First-principles data

| Compound | Space group | Case | Method | Remark | DOS within ~0.4 eV of EF [states/eV per atom] |
|---|---|---|---|---|---|
| barium gold gallium germanide (Ba₂Au₄GaGe₃) | P4̄m2 | neutral V(Ba), 30-atom cell | HSE06 | doubtful: the average over energy may be far from the value at the Fermi level itself, and can even change the other way | 0.416 |
| ThAsS | P4/nmm | neutral S vacancy, 24-atom cell | r²SCAN | - | 0.408 |
| intermetallic LaPt₄Zn | F4̄3m | Ni(Pt), 1 in 16 | HSE06 | - | 0.307 |
| intermetallic Zr₂VAl₃ | R3̄m | - | TM | - | 0.889 |
| intermetallic Ca₂RhIn₃ | P6₃/mmc | neutral Inᵢ, 36-atom cell | BEEF-vdW | - | 0.453 |
| Mg2ScSn | P4/mmm | - | SOGGA | - | 0.399 |
| indium bismuth selenide (In₂BiSe₄) | Imma | P(Se) (next to 1 Bi and 3 In), 1 in 16 | HSE06 | - | 0.191 |
| Ti2MoAl | P4/mmm | - | HISS | - | 0.442 |